compound; case; method; result
gaseous CuCp(C2Me2); C2Me2: 2-butyne; PBE0-D3(BJ); "shortest Cu-C distance (centre to ligand) 1.958 Å; longest Cu-C distance (centre to ligand) 2.215 Å; intrinsic atomic orbital charge on the central Cu 0.96 e; Bader charge on the central Cu 0.57 e"
gaseous Cu(EtCp)2; -; PBE0-D3(BJ); "shortest Cu-C distance (centre to ligand) 2.029 Å; longest Cu-C distance (centre to ligand) 3.051 Å; intrinsic atomic orbital charge on the central Cu 1.05 e; Bader charge on the central Cu 0.67 e"
gaseous CuCp(CO); -; PBE0-D3(BJ); "shortest Cu-C distance (centre to ligand) 1.753 Å; longest Cu-C distance (centre to ligand) 2.171 Å; intrinsic atomic orbital charge on the central Cu 0.90 e; Bader charge on the central Cu 0.58 e"
gaseous Cu(hfac)(cod); cod: 1,5-cyclooctadiene, hfac: hexafluoroacetylacetonate; PBE0-D3(BJ); "shortest Cu-C distance (centre to ligand) 1.998 Å; longest Cu-C distance (centre to ligand) 2.634 Å; shortest Cu-O distance (centre to ligand) 1.963 Å; longest Cu-O distance (centre to ligand) 1.966 Å; intrinsic atomic orbital charge on the central Cu 0.90 e; Bader charge on the central Cu 0.75 e"
gaseous CuCp(py)⁺; doublet, cation of: (cyclopentadienyl)(pyridine)copper; ωB97X-D3(BJ); "shortest Cu-C distance (center to ligand) 2.160 Å; longest Cu-C distance (center to ligand) 2.290 Å; Cu-N distance 1.934 Å; Cp-Cu-N angle 159 degrees"
gaseous CuCp(OH); name: (cyclopentadienyl)(hydroxo)copper; ωB97X-D3(BJ); "shortest Cu-C distance (center to ligand) 2.180 Å; longest Cu-C distance (center to ligand) 2.278 Å; Cu-O distance 1.780 Å; Cp-Cu-O angle 171 degrees"